trigonal Cd1 Mg7 S6 Se2 [P3m1, trigonal] by mBJ => conduction-band effective mass 0.42 mₑ
trigonal Cd1 Mg1 Se6 Zn4 [P3m1, trigonal], -1.5% axial strain in the [1-100] direction by GLLB-SC => conduction-band effective mass 0.13 mₑ
orthorhombic B1 Ga2 N3 [Imm2, orthorhombic] by revTPSS => conduction-band effective mass 0.26 mₑ
tetragonal F2 Ga1 H4 Sc1 [I4/mmm, tetragonal] by DFT (PBEsol) => conduction-band effective mass 1.32 mₑ